Crystal & Symmetry & Method & D$_{calc}$ [g cm⁻³] & Energy above the convex hull of competing phases [meV/atom] & Cohesion energy [eV/atom] & Density of states at the Fermi energy [per eV per atom] \\
\hline
triclinic Cu$_{2}$C$_{3}$S$_{3}$ & P$\bar{1}$ & DFT (r2SCAN) & 3.65 & 177 & 4.91 & 0.14 \\